Calculated properties

When monoclinic ordered Mg₀.₅Zn₀.₅O (C2/c) is calculated with MACE-MPA-0 (machine-learned potential), the energy relative to the C2/m order is 0.123 meV/atom.